DFT results

Compound	Space group	Case	Theory	Remark	Result
grain boundary diffusion of Mn along the Σ5 (210)[001] symmetric tilt grain boundary in fcc Ir	-	-	r2SCAN meta-GGA	this method missed its lab check	migration energy of the Mn–vacancy pair on Ir sites along [001] 1.61 eV; migration energy of the Mn–vacancy pair on Ir sites along [1-20] 1.78 eV; Mn interstitial/interstitialcy migration energy, [001] direction 1.31 eV; Mn interstitial/interstitialcy migration energy, [1-20] direction 1.81 eV
amorphous InGaO_x (In/Ga = 1/2)	-	O vacancy holding one H (charge 0; as H on metal; the missing O was bonded to 4 In; nearest metals In at 2.0 Å, In at 2.3 Å, In at 2.4 Å, Ga at 3.4 Å and Ga at 3.6 Å)	HSE06 hybrid DFT	not checked against measurements; a learned potential made the glass; it may ionize in a larger cell	energy with respect to the mean of the two adjacent charge states (positive means this state is never stable) 1.44 eV
TaC	#225	freestanding 0.64 nm (111) film, 5-atomic-layer slab with two Ta-terminated surfaces	RPBE on rescaled r2SCAN geometries	-	g(EF), electronic density of states per atom at the Fermi level 0.600 states/(eV atom)
CH3 adsorbed on Al-terminated θ-CuAl2(001) precovered with 3.8 (Cp) per nm²	-	1.83 nm² cell	optB88-vdW//rev-vdW-DF2	the same calculation in rev-vdW-DF2 missed its lab check on clean surfaces; the surface itself rearranges; the search may have missed a lower arrangement of the layer	binding energy to the surface (negative if bound) -1.72 eV
V diffusion along the Σ7 (21-30)[0001] symmetric tilt grain boundary in hcp Ru	-	-	RPBE	the same calculation in r2SCAN missed its lab check; may depend on the cell's width	change in diffusion activation energy from bulk to boundary (direction of lowest activation energy) -2.54 eV; effective boundary activation energy with segregation, Qgb + E_seg, minus the bulk activation energy (lowest-Q direction) -2.95 eV
otherwise pristine AlN(10-10) surface	-	reaction GaCl2* → GaCl* + Cl* (decomposition of an adsorbed fragment; the group's Cl moves to a surface Al atom that is three or more bonds from its site, and its Ga atom bonds to a surface N atom that is two bonds from its site) at two bonded surface atoms (Al-H and N-GaCl2), 1.23 nm² supercell	r2SCAN+rVV10	its k-points omit Γ, so the gap may be too wide; the initial surface has a lower form; the surface rearranged as it relaxed	computed energy gap of the unreacted thin slab including surface states 2.88 eV
(111) face of Si with one Si–H bond per top-layer atom	-	ordered monolayer of the alkene C13H27N (Si-H* + R-CH=CH2 → Si-CH2CH2R*, R = 11-aminoundecyl)	rev-vdW-DF2	not checked against measurements; a small difference, which magnifies errors	ΔE per added molecule (3.13 → 3.91 molecules/nm², ΔE < 0 favorable) -2.9 eV; ΔE per added molecule (3.91 → 5.21 molecules/nm², ΔE < 0 favorable) 0.0 eV
RhAl	Pm-3m	Zr migration by the vacancy mechanism, on Al's site, paired with a vacancy of Al, rich limits set by the pure elements or spontaneous vacancies, ignoring other compounds	optB86b-vdW on r2SCAN geometries	the same calculation in r2SCAN missed its lab check; diffusion in real samples may be far faster	Ea for diffusion, equilibrium cv, Rh-rich 2.18 eV; Ea for diffusion, equilibrium cv, Al-rich 3.91 eV